| Crystal | Space group | Case | Functional | Remark | Result |
|---|---|---|---|---|---|
| amorphous indium-zinc oxide (1:1 In:Zn) | - | In atom (bonded to 6 O; 3.45 Å from the defect) at an O vacancy (charge +2; the missing O was bonded to 3 In and 1 Zn; nearest metals Zn at 1.8 Å, In at 2.5 Å, In at 2.7 Å, In at 2.7 Å and Zn at 3.0 Å) | HSE06 on r2SCAN geometries | such values missed their lab check, which had only other elements; a learned potential made the glass; includes a lasting rearrangement of the glass | quadrupole coupling C_Q of ¹¹⁵In -282 MHz |
| HZO (HfZrO4) | Pc | O-site vacancy paired with an interstitial H atom, 2Hf+1Zr-coordinated O site (mean 2.11 Å), net spin polarization 0 μB in the +3 charge state and 1 μB in the +2 charge state | HSE06 hybrid DFT | one charge is never the lowest (negative U); the pair isn't bound at some charges | mass-weighted displacement ΔQ between the charge states (+3/+2) 3.57 amu^½ Å; largest displacement of an atom between the charge states (+3/+2) 0.23 Å |